[DFT-PBEsol] MgCdHg4Te6 (space group P3m1, no. 156), +0.5% biaxial strain in the (0001) plane: calculated bandgap energy = 0.00 eV